First-principles data

interstitial Ti inside the layer in free-standing monolayer 1T-HfS2 was studied in r²SCAN+rVV10 (remark: depends on the cell's size; a carrier spreads over the cell; the same atoms are lower as another defect; not checked against measurements), where its neutral-defect formation energy with μ_Ti from hcp Ti equals 1.75 eV.
Sb on Sn's site beside a vacancy of S in free-standing monolayer 1T-SnS2 was studied in r²SCAN+rVV10 (remark: not checked against measurements), where its formation energy when neutral (from solid Sb, α-Sn and α-S) equals 2.58 eV.
Si on an outer site of N in free-standing monolayer MoSi2N4 was studied in r²SCAN+rVV10 (remark: depends on the cell's size; not checked against measurements), where its formation energy when neutral (from diamond-structure Si and N2 gas) equals 5.64 eV.
Hf substitution at Mo paired with a neighbouring H adatom, free-standing 2D 2H-MoS$_{2}$ was studied in DFT-HSE06 (remark: the same atoms are lower as another defect; not checked against measurements), where its formation energy when neutral (from hcp Hf, H2 gas and bcc Mo) equals -0.01 eV.
N_Se in free-standing monolayer 1T-PtSe$_{2}$ was studied in DFT-HSE06 (remark: a hybrid suits the metal reservoir poorly; a lower bound, as the guest's own compounds aren't counted; not checked against measurements), where its formation energy of the neutral defect under Pt-rich conditions, with μ_N referenced to N$_{2}$ gas equals 2.86 eV and its formation energy of the neutral defect under Se-rich conditions, with μ_N referenced to N$_{2}$ gas equals 3.64 eV.
Pd_S defect in a free-standing 2H-WS$_{2}$ monolayer was studied in r²SCAN+rVV10 (remark: not checked against measurements), where its formation energy when neutral (from fcc Pd and α-S) equals 2.93 eV.
Within r²SCAN+rVV10, Sn on Te's site in free-standing monolayer 2H-MoTe2 (remark: not checked against measurements) is found to have a formation energy when neutral (from α-Sn and solid Te) of 2.16 eV.
substrate-free 1L black phosphorus (phosphorene) with one adsorbed Co atom was studied in DFT-HSE06 (remark: the same atoms are lower as another defect; a hybrid suits the metal reservoir poorly; not checked against measurements), where its neutral-defect formation energy with μ_Co from hcp Co equals 1.22 eV.
Within DFT-HSE06, a vacancy of S in free-standing monolayer WSSe (Janus 2H) (remark: not checked against measurements) is found to have a neutral formation energy referenced to α-S of 3.31 eV.
Within DFT-HSE06, Pd on Se's site in free-standing monolayer PdSe2 (pentagonal) (remark: a hybrid suits the metal reservoir poorly; not checked against measurements) is found to have a formation energy when neutral (from fcc Pd and solid Se) of 1.86 eV, a ΔE$_{f}$, neutral charge state, Se-rich conditions of 3.16 eV and a ΔE$_{f}$, neutral charge state, Pd-rich conditions of 1.21 eV.
Within DFT-HSE06, vacant Se site in free-standing monolayer 1T-ZrSe$_{2}$ (remark: depends on the cell's size; not checked against measurements) is found to have a formation energy for q = 0 with μ_Se = E(bulk Se) of 2.89 eV, a ΔE$_{f}$, neutral charge state, Zr-rich conditions of 0.54 eV and a ΔE$_{f}$, neutral charge state, Se-rich conditions of 2.89 eV.
Sb on B's site beside a vacancy of N in free-standing monolayer h-BN was studied in r²SCAN+rVV10 (remark: depends on the cell's size; not checked against measurements), where its formation energy when neutral (from solid Sb, α-B and N2 gas) equals 9.04 eV.